We ran r2SCAN+rVV10 on C5H6N3NaO7 (P21/m) and found that its electron m* (∥ b) is 1.3 m_e, its electron m* at 3° relative to the a–b plane normal is 9.0 m_e and its m_e* at 3° from a is 25 m_e.
When Mg16InAl12 (I-43m, no. 217) is calculated with r2SCAN, the average atomic basin volume of magnesium from Bader analysis is 8.5 Å3, the average atomic basin volume of indium from Bader analysis is 25.1 Å3 and the average atomic basin volume of aluminum from Bader analysis is 34.7 Å3.
We ran r2SCAN on Ca2La2PdPt2 (C2/m, no. 12) and found that its 3d-projected local density of states at the Fermi level per eV per calcium atom is 0.28, its 5d-projected local density of states at the Fermi level per eV per lanthanum atom is 0.78, its 4f-projected local density of states at the Fermi level per eV per lanthanum atom is 0.059, its 4d-projected local density of states at the Fermi level per eV per palladium atom is 0.080 and its 5d-projected local density of states at the Fermi level per eV per platinum atom is 0.093.
When C18H32CuN2O8P2 (P-1, no. 2) is calculated with HSE06, the highest Cu on-site moment magnitude within atom-centered spheres is 0.77 μB.